Calculated properties

Q: What does r2SCAN give for MgYb2Si2 in P4/mbm?
A: The C_abs/V of a small sphere in water (400–700 nm) is 14 μm²/μm³ and the C_abs/V of a small sphere in water (700–1350 nm) is 9.6 μm²/μm³.

Task: estimate the r2SCAN result for Ru3Sc2Si4 in C2/c.
Answer: C_abs/V of a small sphere in water (400–700 nm) 9.7 μm²/μm³ and C_abs/V of a small sphere in water (700–1350 nm) 3.1 μm²/μm³

Q: What does r2SCAN give for Al5Cu5Y2 in Pmmm?
A: The C_abs/V of a small sphere in water (400–700 nm) is 13 μm²/μm³ and the C_abs/V of a small sphere in water (700–1350 nm) is 6.8 μm²/μm³.

Task: estimate the r2SCAN result for Be2Zr3B4 in C2/m.
Answer: C_abs/V of a small sphere in water (400–700 nm) 16 μm²/μm³ and C_abs/V of a small sphere in water (700–1350 nm) 9.0 μm²/μm³

Q: What does r2SCAN give for FeW4V5 in P4/mmm?
A: The C_abs/V of a small sphere in water (400–700 nm) is 11 μm²/μm³ and the C_abs/V of a small sphere in water (700–1350 nm) is 4.0 μm²/μm³.

Task: estimate the r²SCAN+U result for Li2TiV3O8 in R-3m.
Answer: C_abs/V of a small sphere in water (400–700 nm) 3.9 μm²/μm³ and C_abs/V of a small sphere in water (700–1350 nm) 6.7 μm²/μm³

Q: What does r2SCAN give for Ni6WTa in Pmm2?
A: The C_abs/V of a small sphere in water (400–700 nm) is 7.9 μm²/μm³ and the C_abs/V of a small sphere in water (700–1350 nm) is 3.1 μm²/μm³.

Q: What does r2SCAN give for Nb4MoRh in P2/m?
A: The C_abs/V of a small sphere in water (400–700 nm) is 11 μm²/μm³ and the C_abs/V of a small sphere in water (700–1350 nm) is 2.7 μm²/μm³.

Task: estimate the r2SCAN result for Y4La in I4/m.
Answer: C_abs/V of a small sphere in water (400–700 nm) 21 μm²/μm³ and C_abs/V of a small sphere in water (700–1350 nm) 5.8 μm²/μm³

Task: estimate the r2SCAN result for epsilon-tantalum nitride in P-62m.
Answer: C_abs/V of a small sphere in water (400–700 nm) 10 μm²/μm³ and C_abs/V of a small sphere in water (700–1350 nm) 2.8 μm²/μm³

Q: What does r2SCAN give for ZnTa4Ge in P4/mcc?
A: The C_abs/V of a small sphere in water (400–700 nm) is 12 μm²/μm³ and the C_abs/V of a small sphere in water (700–1350 nm) is 4.6 μm²/μm³.

Q: What does r2SCAN give for Al3Pd4ScLa2 in P-4m2?
A: The C_abs/V of a small sphere in water (400–700 nm) is 25 μm²/μm³ and the C_abs/V of a small sphere in water (700–1350 nm) is 5.8 μm²/μm³.

Q: What does r2SCAN give for In2Pd4Ba3 in C2/m?
A: The C_abs/V of a small sphere in water (400–700 nm) is 22 μm²/μm³ and the C_abs/V of a small sphere in water (700–1350 nm) is 7.3 μm²/μm³.

Task: estimate the r2SCAN result for V3ZrB4 in Pmm2.
Answer: C_abs/V of a small sphere in water (400–700 nm) 12 μm²/μm³ and C_abs/V of a small sphere in water (700–1350 nm) 4.8 μm²/μm³

Task: estimate the r2SCAN result for PtZr2 in I4/mcm.
Answer: C_abs/V of a small sphere in water (400–700 nm) 15 μm²/μm³ and C_abs/V of a small sphere in water (700–1350 nm) 4.3 μm²/μm³

Q: What does r2SCAN give for GaAu4 in Cmmm?
A: The C_abs/V of a small sphere in water (400–700 nm) is 23 μm²/μm³ and the C_abs/V of a small sphere in water (700–1350 nm) is 2.0 μm²/μm³.